Calculated properties

Si(100)-(2×1), with one H on each dimer atom, surface Si atom (bonded to 3 Si, and to Sb of the adsorbate; level with the adsorbate-free surface's top heavy atom) beside the adsorbed product of the step Si-H* + Sb(NMe2)3 → Si-Sb(NMe2)2* + HNMe2, coverage 0.85 per nm² by r2SCAN on r2SCAN+rVV10 geometries (remark: the product may have lower forms; less sure, as electrons probably drifted into a level that the hole pulls down) => Bader charge of Si with the core hole (hole charge included) -1.26 e